DFT results

With PBEsol, we obtain for Ni$_3$Sn$_2$Bi$_2$ in No. 12 a shortest interatomic contact of 2.550 angstrom.
Calculations on Bi$_4$PO$_4$Cl in No. 12 with PBE yield a shortest interatomic contact of 2.211 angstrom.
Calculations on the (111) surface of Cs2TeCl6 in Fm-3m (11.6 Å film) with LDA (remark: doubtful) yield a shortest interatomic contact of 2.532 angstrom.
Calculations on the (010) facet of GaAlS$_3$ in No. 9 (9.6 Å film) with r²SCAN (remark: doubtful) yield a shortest interatomic contact of 2.185 angstrom.
With PBEsol, we obtain for LaY$_3$O$_6$ in No. 8 a shortest interatomic contact of 2.170 angstrom.
With PBEsol, we obtain for Ti$_3$TaNi$_2$Al$_6$ in No. 10 a shortest interatomic contact of 2.426 angstrom.
Calculations on Ta$_2$As$_3$P in No. 8 with PBEsol yield a shortest interatomic contact of 2.410 angstrom.
With PBE, we obtain for AgCuGeSe$_3$ in No. 8 a shortest interatomic contact of 2.389 angstrom.
With PBEsol, we obtain for CuZr$_2$ in No. 12 a shortest interatomic contact of 2.496 angstrom.
Calculations on CuIn$_2$ in No. 12 with PBEsol yield a shortest interatomic contact of 2.687 angstrom.
Calculations on Ni$_2$Al$_5$ in No. 12 with PBEsol yield a shortest interatomic contact of 2.455 angstrom.
With r²SCAN, we obtain for NiAl$_5$ in No. 10 a shortest interatomic contact of 2.586 angstrom.
With PBE, we obtain for Ag$_2$ZnSnO$_4$ in No. 12 a shortest interatomic contact of 2.072 angstrom.
Calculations on LiAgF4 in P21/c with PBEsol yield a shortest interatomic contact of 1.909 angstrom.
With PBEsol, we obtain for PtNiGe$_2$ in No. 14 a shortest interatomic contact of 2.355 angstrom.
Calculations on Pb$_3$Se$_2$Te in No. 11 with PBEsol yield a shortest interatomic contact of 3.061 angstrom.
With PBEsol, we obtain for Fe$_2$Ni$_3$Al$_5$ in No. 12 a shortest interatomic contact of 2.425 angstrom.
With PBE, we obtain for HfTiS$_4$ in No. 7 a shortest interatomic contact of 2.335 angstrom.
Calculations on Sb$_4$Se$_3$Te$_3$ in No. 12 with PBE yield a shortest interatomic contact of 2.812 angstrom.
Calculations on M-YTaO4 in C2/c with PBE yield a shortest interatomic contact of 1.878 angstrom.
With PBEsol, we obtain for Ag$_2$CuSn in No. 11 a shortest interatomic contact of 2.698 angstrom.
Calculations on Ba$_2$LaSbO$_6$ in No. 12 with PBEsol yield a shortest interatomic contact of 2.011 angstrom.
With PBE, we obtain for GaAl$_2$P$_3$ in No. 9 a shortest interatomic contact of 2.382 angstrom.
Calculations on Li$_2$MnO$_2$F in No. 9 with PBEsol yield a shortest interatomic contact of 1.891 angstrom.